Computed values

r2SCAN+rVV10 run on NbWS4 [Pmmn, orthorhombic] finished: calculated band gap = 0.0 eV
G0W0 with spin-orbit coupling run on Bi2Al4O9 [Pbam] finished: calculated band gap = 4.7 eV
DD-r2SCANH with spin-orbit coupling run on LiBiSiO4 [Pnma] finished: calculated band gap = 5.1 eV
HSEsol run on GaAl31Sb16P16 [C2, monoclinic] finished: calculated band gap = 1.7 eV
HSE06 run on Ag2HgSiTe3S [Cm] finished: calculated band gap = 1.1 eV
r2SCAN+rVV10 run on gittinsite (CaZrSi2O7) finished: calculated band gap = 5.4 eV
r2SCAN run on TmHfN2 [P4/mmm, tetragonal] (remark: 4f levels left out) finished: calculated band gap = 0.0 eV
evGW0 run on Zr3O3N2 [Cmcm, orthorhombic] finished: calculated band gap = 4.6 eV
r2SCAN run on Sc8ZrTi9B36 [R-3m, rhombohedral] finished: calculated band gap = 0.0 eV
r2SCAN+rVV10 run on nickel monoboride (NiB) [Cmcm, orthorhombic] finished: calculated band gap = 0.0 eV; vs experiment: band gap = 0 eV (metallic, no gap)
r2SCAN run on InB3O6 [C2, monoclinic] finished: calculated band gap = 4.1 eV
HSE06 run on Lu2ZrO5 [Cmcm, orthorhombic] finished: calculated band gap = 5.8 eV